Simulation summary

ωB97M-V without VV10//ωB97X-D3(BJ) run on gaseous AlHI, name: hydridoiodoaluminium finished: dipole moment = 1.50 D
PBE0-D3(BJ) run on gaseous [IrCl(cod)]2, cod: 1,5-cyclooctadiene finished: dipole moment = 0.01 D, highest occupied molecular orbital (HOMO) energy = -5.91 eV, computed HOMO–LUMO gap = 5.04 eV, zero-point vibrational energy (ZPVE) = 975.2 kJ mol⁻¹, standard entropy S° at 298 K = 607 J/(mol K), calculated harmonic wavenumber of the strongest IR absorption band = 3025 cm⁻¹
scalar-relativistic r2SCAN run on rubidium–tungsten neutral-atom pair in isolation, lowest state found, positive when the dipole vector (− to +) points toward W finished: dipole moment at a separation of 1.4 Å = -0.57 D, dipole moment at a separation of 1.5 Å = -0.94 D, dipole moment at a separation of 1.6 Å = -1.43 D, dipole moment at a separation of 1.8 Å = -5.74 D, dipole moment at a separation of 2 Å = -6.01 D, dipole moment at a separation of 2.2 Å = -6.28 D
ωB97M-V without VV10//ωB97X-D3(BJ) run on gaseous SMe, name: methanethiyl radical finished: dipole moment = 1.65 D
rev-vdW-DF2 run on gaseous Zn2(C8H18NO)2(Et)2 (C8H18NO has SMILES CC(CN(C)C)C(C)(C)[O-]), from the crystal with space group P21/c, 2 formula units per primitive cell finished: dipole moment = 0.16 D, lowest harmonic frequency = 26 cm⁻¹, Zn-O bond length (avg.) = 2.008 Å, Zn-C bond length (avg.) = 1.979 Å, Zn-N bond length (avg.) = 2.234 Å
ωB97M-V without VV10//ωB97X-D3(BJ) run on gaseous SbCl5, name: antimony pentachloride finished: dipole moment = 0.00 D
scalar-relativistic r2SCAN run on silver–mercury neutral-atom pair in isolation, lowest state found, positive when the dipole vector (− to +) points toward Hg finished: dipole moment at a separation of 0.4 Å = 0.68 D, dipole moment at a separation of 0.45 Å = -1.86 D, dipole moment at a separation of 0.5 Å = -1.12 D, dipole moment at a separation of 0.6 Å = 1.78 D, dipole moment at a separation of 0.7 Å = 0.97 D, dipole moment at a separation of 0.8 Å = 0.83 D
ωB97X-D3(BJ) run on gaseous RhCl2 finished: dipole moment = 0.04 D